Calculated properties

tetragonal Mg$_{2}$Rh$_{2}$Ga [P4/mbm] / r²SCAN / formation energy: -0.62 eV per atom
tetragonal Pd$_{4}$Au$_{3}$Zn [I4/mmm] / r²SCAN / formation energy: -0.23 eV per atom
monoclinic RbCdPO$_{4}$ [P2$_{1}$/m] / r²SCAN / formation energy: -2.18 eV per atom
orthorhombic Nb$_{14}$RuPd [Cmmm] / r²SCAN / formation energy: -0.10 eV per atom
rhombohedral Hf$_{4}$Co$_{3}$Ni [R$\bar{3}$m] / r²SCAN / formation energy: -0.39 eV per atom
orthorhombic SrPdCu [Imma] / r²SCAN / formation energy: -0.36 eV per atom
monoclinic Na$_{2}$InGa$_{3}$I$_{6}$ [C2/m] / r2SCAN+rVV10 / formation energy: -0.69 eV per atom
cubic CaPt$_{2}$In$_{3}$ [Pn$\bar{3}$m] / r²SCAN / formation energy: -0.70 eV per atom
Rb4PbU3S12 [Im-3m] / r2SCAN+rVV10 / formation energy: -1.36 eV per atom
AgPuF5 [C2/c] / r2SCAN+U / formation energy: -3.03 eV per atom
cubic FeCoIrZn [F$\bar{4}$3m] / r²SCAN / formation energy: -0.18 eV per atom
Pb3CuGe5O14 [C2/c] / r2SCAN+U / formation energy: -1.70 eV per atom
KTiVBr6 [C2/c] / r2SCAN+U+rVV10 / formation energy: -1.46 eV per atom
Sr2Mg3Al [R-3m] / r²SCAN / formation energy: -0.13 eV per atom
HfNb3V8 [P3m1] / r²SCAN / formation energy: -0.04 eV per atom
monoclinic Rb$_{3}$Y$_{2}$InS$_{6}$ [C2/m] / r2SCAN+rVV10 / formation energy: -1.80 eV per atom